Computed values

compound	method	result
Ta_W in free-standing monolayer 2H-WSe₂ under 4% biaxial tensile strain	rev-vdW-DF2	stable charge state at midgap Fermi level -1 e
vacancy of B beside O on N's site in free-standing monolayer h-BN	rev-vdW-DF2	stable charge state at midgap Fermi level -1 e
Se-substitutional Al in freestanding ML InSe	dielectric-dependent range-separated hybrid r2SCAN	stable charge state at midgap Fermi level 0.00 e; upper limit of the stable charge-state range 1 e; lowest accessible stable charge state q -1 e
single Ti-for-Mo substitution in a freestanding 2H-MoS₂ monolayer strained in plane to ε_xx = ε_yy = −2%	rev-vdW-DF2	stable charge state at midgap Fermi level -1 e